the vapor-phase abstraction reaction of SiHCl3 with chlorine atoms producing SiCl3 and HCl was studied in PBE0-D3(BJ)//ωB97X-D3(BJ), where its ΔH_rxn at 298 K equals -57.9 kJ/mol.
the gas-phase dissociative electron attachment e⁻ + B(CH2tBu)Cl2 → BCl2⁻ + CH2tBu was studied in PBE0-D3(BJ)//ωB97X-D3(BJ) (remark: not checked against measurements), where its thermochemical onset at 0 K equals 3.08 eV.
Within harmonic transition-state theory on RPBE//rev-vdW-DF2, the reaction Mo((CH3)3CN)2(N(CH3)2)2* → Mo(CH3C(CH2)(CH3)N)((CH3)3CN)(N(CH3)2)2* + H* on Mo(110) precovered with 2.3 (CH3)3CN per nm² (1.75 nm² surface supercell) (remark: may be too fast, as any rise to the separated fragments isn't counted) is found to have a log₁₀ of the reaction probability per gas-surface collision at 300 °C, without blocking by the layer of -51.8.
the transition state in the aqueous cleavage of the Si-O bond of Si(CH3)3-OSi(OH)3 (a cluster model of a silylated oxide or low-k film) by water (helped by H2PO4⁻) (3 further explicit waters, etchant at 1 mol/L, direct path with no adduct; at this point: Si-O forms, Si-O breaks and 4 H transfers) was studied in ωB97M-V/SMD//B3LYP-D4, where its WBI(Si–O_leaving) equals 0.18, its IAO charge on the central Si atom equals 1.52 e, its IAO charge q(O) of the leaving atom equals -0.90 e and its Wiberg bond index of the forming Si–O bond equals 0.44.